{"compound": "Ca2IrRhO6", "space_group": "C2/m", "method": "hybrid DFT (HSE06)", "largest single-site spin moment (m_max) [μB]": 0.820}